Simulation summary

When the Sr₆N₂OF₃(010) surface (C2/m, #12) (film thickness 11.1 Å) is calculated with MS1 (remark: doubtful: it includes the strain energy of another functional's geometry), the surface formation energy is 0.6 J/m². We ran TM on the FePSe(001) surface (P2₁/c, #14) (film thickness 10.6 Å) (remark: doubtful: it includes the strain energy of another functional's geometry) and found that its surface formation energy is 0.9 J/m². We ran GGA-PBEsol on the (001) surface of Nb6Mo5Ge (Immm) (13.5 Å film) and found that its surface formation energy is 3.0 J/m². We ran HSE06 hybrid DFT on the Ni₂Fe₃(100) surface (Pmna, #53) (film thickness 4.0 Å) (remark: doubtful: it includes the strain energy of another functional's geometry) and found that its surface formation energy is 2.0 J/m². When the ZrHf₃CN₂(11-20) surface (R3m, #160) (film thickness 8.0 Å) is calculated with GGA-PBEsol, the surface formation energy is 2.7 J/m². When the BiSnIn₂Au(11-20) surface (P3m1, #156) (film thickness 9.0 Å) is calculated with HSE06 hybrid DFT (remark: doubtful: it includes the strain energy of another functional's geometry), the surface formation energy is 0.5 J/m². We ran DFT-LDA on the SnCdGe₂O₆(001) surface (C2/c, #15) (film thickness 5.3 Å) (remark: doubtful: it includes the strain energy of another functional's geometry) and found that its surface formation energy is 0.6 J/m². When the Hg₂CdMgTe₄(11-20) surface (R3m, #160) (film thickness 4.6 Å) is calculated with r2SCAN meta-GGA, the surface formation energy is 0.2 J/m². We ran r2SCAN meta-GGA on the InTa₄(100) surface (C2/m, #12) (film thickness 13.5 Å) and found that its surface formation energy is 3.4 J/m². We ran HSE06 hybrid DFT on the VAuAg₂S₄(100) surface (I-42m, #121) (film thickness 13.8 Å) (remark: doubtful: it includes the strain energy of another functional's geometry) and found that its surface formation energy is 0.2 J/m². When the PtTa₄(100) surface (I4/m, #87) (film thickness 7.1 Å) is calculated with r2SCAN meta-GGA, the surface formation energy is 2.6 J/m². When the CrAgSrTe₃(001) surface (P2₁/m, #11) (film thickness 9.4 Å) is calculated with BEEF-vdW (remark: doubtful: it includes the strain energy of another functional's geometry), the surface formation energy is 0.4 J/m². When the NiBaSb(001) surface (P2₁3, #198) (film thickness 3.4 Å) is calculated with r2SCAN meta-GGA, the surface formation energy is 0.7 J/m². We ran PET-OMat-S (machine-learned potential) on the In₂Ti₆N(111) surface (Fm-3m, #225) (film thickness 9.5 Å) and found that its surface formation energy is 1.5 J/m². When the Ru₂HfGe(110) surface (Fm-3m, #225) (film thickness 6.6 Å) is calculated with r2SCAN+SOC (remark: doubtful: it includes the strain energy of another functional's geometry), the surface formation energy is 2.3 J/m². When the NiRuScSi₂(100) surface (I-4m2, #119) (film thickness 11.5 Å) is calculated with optPBE-vdW (remark: doubtful: it includes the strain energy of another functional's geometry), the surface formation energy is 2.1 J/m². We ran DFT-LDA on a (10-10)-oriented surface of SrZnO₂ (strontium zinc oxide) (P3₁21, #152) (film thickness 16.3 Å) and found that its surface formation energy is 1.4 J/m². When the (11-20) surface of Ti4SiC2As (P-6m2) (7.7 Å film) is calculated with vdW-DF3-opt1 (remark: doubtful: it includes the strain energy of another functional's geometry), the surface formation energy is 2.4 J/m². We ran r2SCAN-L on the Mg₂Si₃O₈(110) surface (C2/m, #12) (film thickness 9.4 Å) (remark: doubtful: it includes the strain energy of another functional's geometry) and found that its surface formation energy is 1.3 J/m². We ran r2SCAN meta-GGA on the (110) surface of Ti2NbCN2 (I4mm) (4.3 Å film) and found that its surface formation energy is 1.6 J/m². We ran GGA-PBEsol on the PdMg₅(101) surface (P4/mmm, #123) (film thickness 12.4 Å) and found that its surface formation energy is 0.9 J/m². When the InAu₂(101) surface (I4/mcm, #140) (film thickness 9.1 Å) is calculated with HSE12s (remark: doubtful: it includes the strain energy of another functional's geometry), the surface formation energy is 0.7 J/m². When the AlMoNbTi(110) surface (P4mm, #99) (film thickness 9.2 Å) is calculated with GGA-PBEsol, the surface formation energy is 2.3 J/m². We ran WC on the Al₄Co₃Mn(110) surface (P4/mmm, #123) (film thickness 4.0 Å) (remark: doubtful: it includes the strain energy of another functional's geometry) and found that its surface formation energy is 2.5 J/m².